Calculations on stannite Cu$_2$CdSiTe$_4$ [I$\bar{4}$2m, #121] (under uniaxial strain of -1% in the [100] direction) with hybrid DFT (HSE06) yield a calculated VBM–CBM gap of 1.3 eV. Calculations on Mg$_3$Hf$_2$TiIr$_3$Ga$_3$ [Imm2, #44] with DFT (r2SCAN) yield a cell length a of 4.464 Å, a lattice parameter b of 13.38 Å, a unit-cell parameter c of 6.334 Å, a ρ of 11.09 g/cc, a mean distance to the closest neighbouring atom of 2.687 Å and a shortest Mg–X distance (X in the first shell) of 2.637 Å. Calculations on cesium potassium bromide (CsK$_2$Br$_3$) [I4/mmm, #139] with DFT (PBEsol) yield a total (electronic + ionic) dielectric constant of 7. Calculations on ZnGeTeO$_6$ [P312, #149] with DFT (PBEsol) yield an elastic stiffness constant C$_{13}$ of 72.21 GPa, an elastic stiffness constant C$_{33}$ of 179.8 GPa, an elastic stiffness constant C$_{44}$ of 40.47 GPa, a Poisson's ratio (Hill) of 0.316, an isotropic aggregate V$_P$ of 6.051 km/s and a transverse elastic wave velocity in the polycrystal of 3.136 km/s. Calculations on the In-Zr compound InZr$_3$ [I4/mmm, #139] with hybrid DFT (HSE06) yield a frequency of the lowest Γ-point optical mode (negative values denote imaginary frequencies) of 113.5 cm⁻¹. With DFT (PBEsol), we obtain for the Nb-Co compound Nb$_2$Co [I4/mmm, #139] (remark: without LO-TO splitting) a highest optical phonon frequency at Γ of 221 cm⁻¹. Calculations on aluminum gallium telluride (AlGaTe$_3$) [Cc, #9] (biaxial ε$_∥$ = +2%, (100) plane) with DFT-LDA yield a frequency of the lowest Γ-point optical mode (negative values denote imaginary frequencies) of 29.09 cm⁻¹. With DFT (r2SCAN), we obtain for the V-Ta-Nb-Ir compound VTaNbIr [F$\bar{4}$3m, #216] (fixed TiTaNbIr cell) a mean distance to the closest neighbouring atom of 2.758 Å and an average distance from the V site to its 8 nearest neighbors of 2.758 Å. With DFT (r2SCAN), we obtain for silver zinc lead selenide (Ag$_2$ZnPbSe$_4$) [I$\bar{4}$, #82] a frequency of the lowest Γ-point optical mode (negative values denote imaginary frequencies) of 24.07 cm⁻¹. Calculations on ordered MgBr$_{0.5}$I$_{1.5}$ [Pm, #6] (under uniaxial strain of +3% in the [010] direction) with r2SCAN+rVV10 yield an atomic volume of 33 Å^3/atom. With PET-OMAD-S (machine-learned potential), we obtain for ordered In$_{0.2}$Al$_{0.8}$Sb [I$\bar{4}$, #82] an E$_f$ of -0.1 eV atom⁻¹. With PET-MAD-S 1.6 (machine-learned potential), we obtain for Ta2Hf2GeSi [P4mm] a bulk modulus of 154 GPa. With HSEsol, we obtain for HfZr2Co3Zn3In3 [Imm2] (+1% biaxial strain in the (001) plane) an elastic strain energy of 1.114 meV/atom and an avg. in-plane stress (+ = tension) of 1.137 GPa. Calculations on the Rh-Cu compound RhCu$_2$ [I4/mmm, #139] with vdW-DF2 yield a calculated VBM–CBM gap of 0.0 eV. Calculations on cadmium tin antimonide (CdSnSb$_2$) [I$\bar{4}$2d, #122] (biaxial ε$_∥$ = +2.4%, (100) plane) with DFT (r2SCAN) (remark: doubtful: differences from other cells or methods may come from unequal k-meshes, smearings or other settings) yield a frequency of the lowest Γ-point optical mode (negative values denote imaginary frequencies) of 36.35 cm⁻¹. With r2SCAN+SOC, we obtain for tantalum silicide (TaSi) [Pnma, #62] (under uniaxial strain of -1% in the [001] direction) an atomic volume of 15 Å^3/atom.